Simulation summary

[TASK] interstitial H near the Si(110)/SiO₂ interface, 1.5 Å into the Si from interface 1, bonded to 2 Si at charge +1, bonded to 1 Si at charge -1 (remark: one site in one model; its depth differs with its charge; the same calculation in HSE06 missed its lab check): Et − Ev (+1/-1), Si = 0.86 eV